First-principles data

[HISS] an O vacancy in amorphous In-Ga-Zn oxide (In:Ga:Zn = 5:1:3), 168-atom sample no. 2 (remark: a learned potential made the glass; not checked against measurements; the highest saddle's energy is only estimated; corrected for the glass's own relaxation): macroscopic migration barrier, highest saddle on the easiest long-range path minus deepest-site energy, q = +2 = 1.49 eV
[r2SCAN with HSE06 band edges] rhombohedral FOY, N interstitial defect (remark: a lower state may be missing; the guest may have taken a host atom's site; the host's gap may be too narrow): transition level ε(3-/-) measured from the VBM = 3.97 eV, transition level ε(3-/-) measured down from the CBM = 2.67 eV
[r2SCAN+rVV10] polar orthorhombic (Pca21) Hf0.5Zr0.5O2 with Sb on 6.25% of the cation sites and compensating vacancies on 1.56% of the O sites, zero pressure, single Hf15Zr15Sb2O63 SQS realization, lowest switching path found with all atoms free to move independently, 32 f.u. (remark: not checked against measurements): energy barrier for polarization reversal = 47.3 meV per formula unit
[HSE06 on r2SCAN geometries] a-InGaZnO (In:Ga:Zn = 1:3:6), Zn atom (bonded to 5 O; 2.58 Å from the defect) at an O vacancy (charge 0; the missing O was bonded to 1 Ga and 2 Zn; nearest metals Zn at 1.6 Å, Ga at 1.6 Å, Zn at 2.2 Å, Zn at 2.6 Å and Ga at 3.3 Å) (remark: such values missed their lab check; a learned potential made the glass): electric quadrupole interaction constant C_Q(⁶⁷Zn) = 17.9 MHz